DFT results

| compound | space group | measured | method | calculated E_gap [eV] |
|---|---|---|---|---|
| ZrBr₄ | P2/c | - | HSE | 3.8 |
| CsCdAsO₄ | Cc | - | r²SCAN | 3.3 |
| demicheleite-(Cl) (BiSCl) | Pnma | band gap = 1.89 eV (SbSI type) | HSE | 3.0 |
| Lu₄YB₂N₂ | P-3m1 | - | r²SCAN | 0.0 |
| Mg2SeS | P-4m2 | - | HSE | 3.8 |
| CsTaWN₄ | P31c | - | r²SCAN | 2.0 |
| Tl6WO12 | R-3 | - | HSE | 1.4 |
| CsCu₂InTe₃ | Ama2 | - | r2SCAN+rVV10 | 0.0 |